crystal  symmetry  method  remark  result  expt.
MgAs2O6  P-421m  SevenNet-0 (machine-learned potential)  -  Hill shear modulus 78.39 GPa; Young's modulus E in the Hill approximation 199.0 GPa; elastic stiffness constant C11 178.0 GPa; elastic stiffness constant C12 105.8 GPa; elastic stiffness constant C13 109.1 GPa; elastic stiffness constant C33 342.9 GPa  -
SiGeO4  P-3m1  rVV10  -  Hill shear modulus 45.68 GPa; Young's modulus E in the Hill approximation 115.5 GPa; elastic stiffness constant C11 390.1 GPa; elastic stiffness constant C12 117.5 GPa; elastic stiffness constant C13 11.31 GPa  -
LiRhNiGa  F-43m  PET-OMat-S (machine-learned potential)  -  Hill shear modulus 66.02 GPa; Young's modulus E in the Hill approximation 170.9 GPa; elastic stiffness constant C11 197.8 GPa; elastic stiffness constant C12 108.9 GPa; elastic stiffness constant C44 86.07 GPa; νH 0.294  -
AuSnBi  Cm  PET-OMat-S (machine-learned potential)  doubtful  Hill shear modulus 9.61 GPa; Young's modulus E in the Hill approximation 27.57 GPa; νH 0.435; longitudinal sound speed in the polycrystalline material 2.829 km s⁻¹; transverse elastic wave velocity in the polycrystal 0.960 km s⁻¹; Debye characteristic temperature from elastic data 107.2 K  -
Zr4FeNiAs2  Pm  MACE-MPA-0 (machine-learned potential)  -  Hill shear modulus 57.95 GPa; Young's modulus E in the Hill approximation 151.3 GPa; νH 0.305; longitudinal sound speed in the polycrystalline material 5.289 km s⁻¹; transverse elastic wave velocity in the polycrystal 2.799 km s⁻¹; Debye characteristic temperature from elastic data 357.7 K  -
NbW2Mo3Co7  R3m  PET-OMat-S (machine-learned potential)  -  Hill shear modulus 106.3 GPa; Young's modulus E in the Hill approximation 275.8 GPa; elastic stiffness constant C11 392.9 GPa; elastic stiffness constant C12 165.6 GPa; elastic stiffness constant C13 130.2 GPa; elastic stiffness constant C33 399.0 GPa  -
Cd2BO3F  R-3c  DFT (PBEsol)  -  Hill shear modulus 8.78 GPa; Young's modulus E in the Hill approximation 25.23 GPa; elastic stiffness constant C11 116.4 GPa; elastic stiffness constant C12 68.28 GPa; elastic stiffness constant C13 55.89 GPa  -
CsYbS2  P63/mmc  DFT (r2SCAN)  4f levels left out  Hill shear modulus 29.18 GPa; Young's modulus E in the Hill approximation 72.81 GPa; elastic stiffness constant C11 88.38 GPa; elastic stiffness constant C12 28.65 GPa; elastic stiffness constant C13 25.28 GPa  -
Zr2NiRu  Pmc21  MACE-MPA-0 (machine-learned potential)  -  Hill shear modulus 41.83 GPa; Young's modulus E in the Hill approximation 112.8 GPa; νH 0.348; longitudinal sound speed in the polycrystalline material 4.710 km s⁻¹; transverse elastic wave velocity in the polycrystal 2.271 km s⁻¹; Debye characteristic temperature from elastic data 292.7 K  -
Lu3In5  Cmmm  MACE-MPA-0 (machine-learned potential)  -  Hill shear modulus 25.28 GPa; Young's modulus E in the Hill approximation 65.27 GPa; νH 0.291; longitudinal sound speed in the polycrystalline material 3.065 km s⁻¹; transverse elastic wave velocity in the polycrystal 1.664 km s⁻¹; Debye characteristic temperature from elastic data 189.1 K  -
MgCd3S2Se2  Fmm2  PET-OMAD-S (machine-learned potential)  -  Hill shear modulus 15.05 GPa; Young's modulus E in the Hill approximation 41.29 GPa; νH 0.372; longitudinal sound speed in the polycrystalline material 3.965 km s⁻¹; transverse elastic wave velocity in the polycrystal 1.791 km s⁻¹; Debye characteristic temperature from elastic data 203.4 K  -
LaFeO3  Imma  DFT (PBEsol)  -  Hill shear modulus 64.09 GPa; Young's modulus E in the Hill approximation 171.1 GPa; largest atomic spin magnetic moment 3.599 μ_B; νH 0.335; longitudinal sound speed in the polycrystalline material 6.152 km s⁻¹  LaFeO3 (Pnma): Young's modulus = 213 GPa (ceramic), ordered moment = 4.6 μB (for Fe)